Computed values

r2SCAN predicts that VLiK2O4 (C2/m) has a density of 2.77 g/cm³, an energy above competing phases of -13 meV/atom and a cohesive energy of 4.86 eV/atom.